Compound & Space group & Functional & Result \\
\hline
monoclinic C4GeSn & #8 & DFT-r2SCAN & calculated E_gap 0.0 eV \\
La4Ru4AlGa & C2 & TASK & D(E) averaged from about 0.2 eV below to about 0.2 eV above E_F 0.403 states/eV per atom \\